First-principles data

| compound | symmetry | case | theory | d_max from Co to its first coordination shell [Å] | mean strain normal to the load axis [%] |
|---|---|---|---|---|---|
| Co2Fe | #15 | +2.4% uniaxial strain along [010] | GGA-PBEsol | 2.560 | -0.813 |